Computed values

Crystal & Space group & Functional & Formation energy from the elements [eV per atom] \\
\hline
Mg2ZnCdO4 & C2/m & MACE-MPA-0 (machine-learned potential) & -2.02 \\
SrLa$_2$HfO$_6$ & R$\bar{3}$, no. 148 & GGA-PBEsol & -3.42 \\